Simulation summary

Crystal  Symmetry  Method  Result
CsCuIBr6  P1  r2SCAN+rVV10  average atomic basin volume of cesium from Bader analysis 38.5 Å³; average atomic basin volume of copper from Bader analysis 14.9 Å³; average atomic basin volume of iodine from Bader analysis 31.0 Å³; average atomic basin volume of bromine from Bader analysis 37.7 Å³
Rb3Y2TiTe6  C2/m  r2SCAN+rVV10  average atomic basin volume of rubidium from Bader analysis 29.4 Å³; average atomic basin volume of yttrium from Bader analysis 16.6 Å³; average atomic basin volume of titanium from Bader analysis 12.8 Å³; average atomic basin volume of tellurium from Bader analysis 48.0 Å³
SrZn2WN4  I-42m  r²SCAN  average atomic basin volume of strontium from Bader analysis 16.2 Å³; average atomic basin volume of zinc from Bader analysis 11.4 Å³; average atomic basin volume of tungsten from Bader analysis 11.6 Å³; average atomic basin volume of nitrogen from Bader analysis 14.5 Å³
LaMg2Ag2Sn2  R-3m  r²SCAN  average atomic basin volume of lanthanum from Bader analysis 25.3 Å³; average atomic basin volume of magnesium from Bader analysis 6.8 Å³; average atomic basin volume of silver from Bader analysis 27.1 Å³; average atomic basin volume of tin from Bader analysis 34.7 Å³
Rb2Au2P2S6  C2/m  r2SCAN+rVV10  average atomic basin volume of rubidium from Bader analysis 26.4 Å³; average atomic basin volume of gold from Bader analysis 27.6 Å³; average atomic basin volume of phosphorus from Bader analysis 11.0 Å³; average atomic basin volume of sulfur from Bader analysis 28.2 Å³
CuAuIn2Se4  I-42m  r2SCAN+rVV10  average atomic basin volume of copper from Bader analysis 15.2 Å³; average atomic basin volume of gold from Bader analysis 27.2 Å³; average atomic basin volume of indium from Bader analysis 21.3 Å³; average atomic basin volume of selenium from Bader analysis 29.9 Å³
Y2WCrSi2C  Cm  r²SCAN  average atomic basin volume of yttrium from Bader analysis 14.8 Å³; average atomic basin volume of tungsten from Bader analysis 18.7 Å³; average atomic basin volume of chromium from Bader analysis 12.2 Å³; average atomic basin volume of silicon from Bader analysis 21.4 Å³; average atomic basin volume of carbon from Bader analysis 14.6 Å³
YCu2Al  Fm-3m  r²SCAN  average atomic basin volume of yttrium from Bader analysis 14.2 Å³; average atomic basin volume of copper from Bader analysis 18.5 Å³; average atomic basin volume of aluminum from Bader analysis 15.1 Å³
Th2Au  I4/mcm  r²SCAN  average atomic basin volume of thorium from Bader analysis 28.9 Å³; average atomic basin volume of gold from Bader analysis 26.0 Å³
Ba8Ag2In  C2/m  r²SCAN  average atomic basin volume of barium from Bader analysis 42.0 Å³; average atomic basin volume of silver from Bader analysis 52.3 Å³; average atomic basin volume of indium from Bader analysis 72.4 Å³
Fr2Al2Sb2O7  P-3m1  r²SCAN  average atomic basin volume of francium from Bader analysis 37.9 Å³; average atomic basin volume of aluminum from Bader analysis 3.6 Å³; average atomic basin volume of antimony from Bader analysis 26.1 Å³; average atomic basin volume of oxygen from Bader analysis 18.1 Å³
Cs2SrSnBr6  P4/mmm  r2SCAN+rVV10  average atomic basin volume of cesium from Bader analysis 44.8 Å³; average atomic basin volume of strontium from Bader analysis 18.1 Å³; average atomic basin volume of tin from Bader analysis 22.2 Å³; average atomic basin volume of bromine from Bader analysis 44.3 Å³
Ba6Te5Se  C2/m  r2SCAN+rVV10  average atomic basin volume of barium from Bader analysis 29.6 Å³; average atomic basin volume of tellurium from Bader analysis 55.7 Å³; average atomic basin volume of selenium from Bader analysis 47.0 Å³
NbSbF10  P-1  r2SCAN+rVV10  average atomic basin volume of niobium from Bader analysis 8.9 Å³; average atomic basin volume of antimony from Bader analysis 8.2 Å³; average atomic basin volume of fluorine from Bader analysis 14.6 Å³
Ba2Sr3Pd2  C2/m  r²SCAN  average atomic basin volume of barium from Bader analysis 41.0 Å³; average atomic basin volume of strontium from Bader analysis 34.5 Å³; average atomic basin volume of palladium from Bader analysis 49.1 Å³
Ba2MnTeO6  Fm-3m  r2SCAN+U  average atomic basin volume of barium from Bader analysis 21.7 Å³; average atomic basin volume of manganese from Bader analysis 9.4 Å³; average atomic basin volume of tellurium from Bader analysis 8.4 Å³; average atomic basin volume of oxygen from Bader analysis 13.0 Å³